formula	case	functional	remark	mean Al ECoN	mean Al–ligand bond length [angstrom]	average Bader charge of Al [e]	nearest Al–H separation [angstrom]	mean bond-vector change far from the dopant atoms [angstrom]
unsupported (001) nanosheet comprising 6 cationic layers of m-ZrO2 (P21/c)	2×1 cell, bare, 1 Al_Zr + 1 H_i per 54 Å² cell, dopants in the middle layers	r2SCAN+rVV10	not checked against measurements	5.7	1.938	2.52	2.33	0.04